r2SCAN gives Na8CmO6 (space group #2) an abs(m_s) on Cm (SOC) of 5.44 μB and a total spin magnetization with SOC of 5.87 μB per formula unit.
r2SCAN predicts that TiCoSi (space group P21/m) has a mean Bader charge on titanium atoms of 1.42 e, a mean Bader charge on cobalt atoms of -0.75 e and a mean Bader charge on silicon atoms of -0.66 e.